First-principles data

Task: estimate the ωB97M-V//r2SCAN+rVV10 result for the etch step (*Ge)2(*GeH)Ge(SH) + H2O(g) → (*Ge)2Ge(OH)(SH) + *GeH2 (H2O breaking the Ge-Ge dimer bond) on half-SH, half-H terminated Ge(100)-(2×1) surface (one of each per dimer, every SH on the same side of the row) (at a site where one Ge atom starts bonded to S at 2.26, Ge at 2.45, Ge at 2.46, Ge at 2.50 Å, 1.28 nm² cell) (remark: r2SCAN+rVV10 missed its lab check on barriers).
Answer: reaction barrier with respect to the adsorbed reactant 1.39 eV, transition state energy with respect to the separated reactants 1.02 eV and activation barrier in the reverse direction 1.18 eV

Q: What does RPBE//r2SCAN+rVV10 give for the etch step (*O)SiF3 + Cl(g) → *O• + SiClF3(g) (Cl• breaking the last Si-O back bond, from the Si side; once the site has reacted with 2 HF) on amorphous SiO2 with 4.1 F per nm² (at a site where one Si atom starts bonded to F at 1.56, F at 1.57, F at 1.57, O at 1.60 Å, 1.45 nm² cell) (remark: r2SCAN+rVV10 missed its lab check on barriers; one patch of a glass that a learned potential made; one site of one small amorphous model; semilocal DFT tends to lower or remove radicals' barriers; the surface is metastable, as it has a lower form)?
A: The reaction barrier with respect to the adsorbed reactant is 1.21 eV, the reverse reaction barrier with the products still adsorbed is 0.41 eV and the overall activation barrier including product desorption (maximum energy increase from any state to a subsequent one) is 1.39 eV.